BaSrS2O8 (space group P-3m1) by GGA-PBEsol -> mean atomic volume 16.7 Å3/atom